First-principles data

When a (100) surface slab of potassium cuprate(III) (KCuO$_2$) (~9 Å thick) is calculated with HSE06, the electron affinity is 2.50 eV.
We ran WC on a LiAgSO$_4$(100) slab [I-4] (7.6 Å thick) and found that its electron affinity is 3.64 eV.
We ran HISS+SOC on the (100) surface of LuBiO3 [Pnma] (9.1 Å film) and found that its electron affinity is 3.05 eV.
We ran HSE06 on a (001) film of BiAlO3 (about 10 Å thick (on the ordered crystal's own axes)) and found that its electron affinity is 3.54 eV.
We ran PBEsol on a SrYSe$_2$F(100) slab [P4/nmm] (6.1 Å thick) and found that its electron affinity is 4.84 eV.
We ran HSE06+D3 on a 2D sheet of InSb$_3$STe$_5$ [Cm] (2L) (remark: doubtful) and found that its electron affinity is 4.59 eV.
When a SrPb$_2$Te$_3$(11-20) slab [P-3m1] (9.2 Å thick) is calculated with r²SCAN, the electron affinity is 3.03 eV.
We ran HSE06 on a Te$_{Se}$ center (site 4 of 5) in a sheet of Ga$_6$Se$_5$S (substituted fraction x = 1/15) (remark: doubtful) and found that its electron affinity is 3.43 eV.
When a Cl$_{S}$ center in a sheet of strontium dithionate (SrS$_2$O$_6$) (7.14% Cl substitution) is calculated with PBEsol, the electron affinity is 5.06 eV.
When the (010) surface of CaLa2ZrO6 [P21/c] (12.0 Å film) is calculated with SG4, the electron affinity is 1.73 eV.
We ran PBEsol on a RbAgF$_2$(10-10) slab [R-3m] (3.5 Å thick) and found that its electron affinity is 2.70 eV.
When the (110) surface of MgCu2SiS2Se2 [Fmm2] (5.5 Å film) is calculated with r²SCAN, the electron affinity is 4.03 eV.
When a SrPb$_4$Se$_5$(010) slab [Immm] (12.2 Å thick) is calculated with r²SCAN, the electron affinity is 3.03 eV.
We ran LDA on a Hg$_3$ZnSe$_4$(100) slab [I-42m] (9.0 Å thick) and found that its electron affinity is 5.15 eV.
We ran HISS+SOC on a Cd$_2$STe(010) slab [Pmc2$_1$] (7.5 Å thick) and found that its electron affinity is 3.90 eV.
We ran MS-B86bl on the (11-20) surface of SrBeAsH [P3m1] (7.9 Å film) and found that its electron affinity is 2.41 eV.